When Ge2Si in I4_1/amd ((001) in-plane biaxial strain of +2%) is calculated with PET-OMAD-S (machine-learned potential), the κl,avg (300 K) is 44.73 W/m-K, the 300 K lattice thermal conductivity (LTC) transverse to the c axis is 51.64 W/m-K, the lattice thermal conductivity κL along c at room temperature is 30.91 W/m-K and the κl,avg (300 K, no isotope scattering) is 52.55 W/m-K. We ran PBEsol on stishovite (silicon(IV) oxide) (remark: doubtful) and found that its E − E(P3121) is 59.09 meV per atom.